According to r²SCAN, SnGa2Au2 (P63/mmc, no. 194) has a tin 5s occupation number per atom of 1.6, a Sn 5s-band center vs. E_F (occupied states) of -7.19 eV, a tin 5p occupation number per atom of 2.6 and a Sn 5p-band center vs. E_F (occupied states) of -3.63 eV. At the r²SCAN+rVV10 level, CrS2 (P-3m1) shows a chromium 3d occupation number per atom of 4.8, a Cr 3d-band center vs. E_F (occupied states) of -2.29 eV, a sulfur 3p occupation number per atom of 4.4 and a S 3p-band center vs. E_F (occupied states) of -2.91 eV.